Q: What does r2SCAN on HSE06 geometries give for a complex of fluorine at the oxygen position and fluorine at the oxygen position (F_O–F_O) in hafnium oxide [Pca2₁] (charge +1, spin 1/2, on the O site with 3 Hf at a mean 2.10 Å and the O site with 3 Hf at a mean 2.10 Å, about C1 symmetry, nucleus: Hf with 7 O at 2.06 to 2.23 Å, 3.33 Å from the atom with the most spin) (remark: this charge is never the stable one; the electron may be partly the host's own)?
A: The N↑ − N↓ in the atom's Voronoi cell is 0.064 electrons.

Task: estimate the PBEsol on HSE06 geometries result for a complex of magnesium at the silicon position and boron at the silicon position (Mg_Si–B_Si) in 4H-silicon carbide (4H polytype, charge -1, spin 1, on the quasi-cubic site of Si and the quasi-cubic site of Si, about C1 symmetry, nucleus: Si with 4 C at 1.87 to 1.91 Å, 1.89 Å from the atom with the most spin) (remark: the ground state is unsure).
Answer: N↑ − N↓ in the atom's Voronoi cell 0.015 electrons

Task: estimate the PBEsol on HSE06 geometries result for a complex of strontium at the hafnium position and scandium at the hafnium position (Sr_Hf–Sc_Hf) in ordered Hf₀.₅Zr₀.₅O₂ [Pc] (polar orthorhombic phase, Hf and Zr in alternate (001) planes, charge 0, spin 1/2, about C1 symmetry, nucleus: Sc with 7 O at 2.02 to 2.27 Å, part of the defect, 3.75 Å from the atom with the most spin) (remark: a lower, rearranged state exists).
Answer: N↑ − N↓ in the atom's Voronoi cell 0.000 electrons